Simulation summary

At the PET-OMat-S (machine-learned potential) level, V_Cl× in Cs2PtCl4 (cesium tetrachloroplatinate) (#123) (28-atom supercell, referenced to the pure elements) shows a ΔEf of 3.11 eV.

According to MS-PBEl, a neutral Ti vacancy (next to 4 O) in Ti8CO4 (P-4m2) (26-atom cell, from the pure elements) (remark: doubtful: it includes the strain energy of another functional's geometry) has a ΔEf of 1.06 eV.